First-principles data

BaNi2Cu3 in Cmcm, substitutional manganese impurity at the nickel site, 1 out of 8 | SCAN+rVV10 (remark: doubtful: it includes the strain energy of another functional's geometry) | substitution energy: -0.27 eV
PdSbF6 in Fm-3m, substitutional lead impurity at the antimony site, 1 out of 4 | MACE-MPA-0 (machine-learned potential) | substitution energy: 0.82 eV
cubic SrTiO3 in Pm-3m, substitutional molybdenum impurity at the titanium site, 1 out of 8 | DFT (r2SCAN) | substitution energy: 4.27 eV
Sc3MoO6 in R-3, substitutional lanthanum impurity at the scandium site, 1 out of 12 | DFT (PBEsol) | substitution energy: 0.93 eV
ScZnIn in P31m, substitutional magnesium impurity at the zinc site (next to 3 In and 6 Sc), 1 out of 9 | DFT (r2SCAN) | substitution energy: 0.57 eV
NiAl2O4 in I41/amd, substitutional boron impurity at the nickel site, 1 out of 4 | DFT (r2SCAN) (remark: doubtful: it includes the strain energy of another functional's geometry) | substitution energy: -1.37 eV
Th3P4 in I-43d, Si substituting for P, 1 in 16 | DFT (PBEsol) | substitution energy: 2.00 eV
ScAlN2 in Pm, substitutional silicon impurity at the aluminum site (site 3 of 4), 1 out of 8 | DFT (r2SCAN) | substitution energy: 1.78 eV
wurtzite-stannite MgCu2SiSe4, substitutional lead impurity at the silicon site, 1 out of 4 | DFT (PBEsol) | substitution energy: 1.19 eV
Ta2MoSe4Te2 in P3m1, substitutional antimony impurity at the tellurium site (site 2 of 2), 1 out of 8 | MS-PBEl (remark: doubtful: it includes the strain energy of another functional's geometry) | substitution energy: 1.17 eV
Nb2WReSe8 in Pmm2, substitutional indium impurity at the rhenium site, 1 out of 4 | rVV10 | substitution energy: 0.14 eV
RhAl3 in P42/mnm, substitutional iridium impurity at the rhodium site, 1 out of 8 | hybrid DFT (HSE06) | substitution energy: 0.14 eV
KNbO3 in Pm, substitutional lanthanum impurity at the potassium site, 1 out of 6 | DFT (PBEsol) (remark: doubtful) | substitution energy: -3.45 eV
stannite Ag2ZnSnTe4, substitutional copper impurity at the zinc site, 1 out of 4 | DFT (r2SCAN) | substitution energy: 0.85 eV
WZn6 in Fm-3m, substitutional silver impurity at the zinc site, 1 out of 24 | DFT (r2SCAN) | substitution energy: 1.17 eV
NbW2MoS8 in Imm2, substitutional bismuth impurity at the tungsten site, 1 out of 4 | r²SCAN+D3(BJ) | substitution energy: 5.76 eV
InGa4N5 in Cm, substitutional aluminum impurity at the gallium site (site 3 of 4), 1 out of 12 | optB88-vdW (remark: doubtful: it includes the strain energy of another functional's geometry) | substitution energy: -2.13 eV
HfRuGa5 in P4/mmm, substitutional tungsten impurity at the hafnium site, 1 out of 4 | DFT (r2SCAN) | substitution energy: 2.91 eV
ScCo in Pm-3m, Ir substituting for Co, 1 in 16 | DFT-LDA (remark: doubtful: it includes the strain energy of another functional's geometry) | substitution energy: -1.25 eV
Nb6Al7 in R-3m, substitutional mercury impurity at the aluminum site (6-fold site), 1 out of 28 | BEEF-vdW (remark: doubtful: it includes the strain energy of another functional's geometry) | substitution energy: 1.17 eV
stannite-type Cu2HgSiTe4, substitutional tin impurity at the tellurium site, 1 out of 16 | PET-OMat-S (machine-learned potential) | substitution energy: 1.09 eV
Nb3Ga2C in P4132, substitutional vanadium impurity at the niobium site, 1 out of 12 | SCAN+rVV10 (remark: doubtful: it includes the strain energy of another functional's geometry) | substitution energy: 0.26 eV
Rb4CdCl6 in R-3c, K substituting for Rb (8-fold site), 1 in 16 | DFT (PBEsol) | substitution energy: 0.08 eV
Ir5Rh in Amm2, substitutional silver impurity at the rhodium site, 1 out of 6 | PET-OMat-S (machine-learned potential) | substitution energy: 1.32 eV
Ba2IrAgN in P4/mmm, substitutional phosphorus impurity at the nitrogen site, 1 out of 6 | hybrid DFT (HSE06) | substitution energy: -0.17 eV
chalcopyrite CuBS2, substitutional mercury impurity at the boron site, 1 out of 10 | PET-OMat-S (machine-learned potential) | substitution energy: 1.63 eV
La2ZnO4 in P-1, substitutional sulfur impurity at the oxygen site (site 4 of 4), 1 out of 16 | hybrid DFT (HSE06) | substitution energy: 1.63 eV
Ca2RhIn3 in R-3m, substitutional titanium impurity at the calcium site, 1 out of 8 | DFT (PBEsol) | substitution energy: 1.67 eV
UIrGa5 in P4/mmm, substitutional aluminum impurity at the gallium site (12-fold site), 1 out of 20 | DFT (PBEsol) | substitution energy: 0.09 eV
Fe3IrSi4 in R3, substitutional germanium impurity at the silicon site (next to 6 Fe, 1 Ir and 6 Si), 1 out of 16 | DFT (PBEsol) | substitution energy: 0.93 eV
InAlN2 in Pmm2, substitutional cadmium impurity at the indium site (site 1 of 2), 1 out of 12 | hybrid DFT (HSE06) (remark: doubtful: it includes the strain energy of another functional's geometry) | substitution energy: 2.58 eV
Y5Zr3N8 in R-3m, substitutional hafnium impurity at the zirconium site, 1 out of 6 | PET-OMat-S (machine-learned potential) | substitution energy: -0.09 eV